DFT results

trigonal Al5Cu4Ni in P3m1, #156 / PET-OMat-S (machine-learned potential) / bulk modulus B0 111 GPa
tetragonal PdSr3Na in I4mm, #107 / DFT-PBEsol / bulk modulus B0 15 GPa
RuIn2 in P4/mmm / DFT (r2SCAN) / bulk modulus B0 116 GPa
L21 GaCo2V / DFT (r2SCAN) / bulk modulus B0 211 GPa
trigonal In2Pd2AgNi in P3m1, #156, in the NiAgCu2In2 lattice / DFT-PBEsol / bulk modulus B0 191 GPa
rhombohedral In2YKCl6 in R3, #146 / MACE-MPA-0 (machine-learned potential) / bulk modulus B0 12 GPa
cubic AlCuCoTi in F-43m, #216 / PET-OMat-S (machine-learned potential) / bulk modulus B0 155 GPa
BiSb3P4O4 in P1 / rVV10 / bulk modulus B0 20 GPa